DFT results

* Fe3Co, thin film exposing the (010) face, roughly 8 Å in thickness, a {110} face of the cubic parent, outermost cobalt substituted with manganese: DFT (LDA) magnetization M 2.5 μB/atom
* (110)-oriented L10 NiFe surface in P4/mmm, d_slab = 14.0 Å: DFT-r2SCAN magnetization M 1.8 μB/atom
* (0001)-oriented Mn3Sn surface in P63/mmc, d_slab = 4.2 Å: DFT-PBEsol magnetization M 2.1 μB/atom
* CoNiCu, (100) film, about 12 Å thick ({0001} on the underlying hexagonal axes), with Ir for the outermost Co: DFT-r2SCAN magnetization M 0.5 μB/atom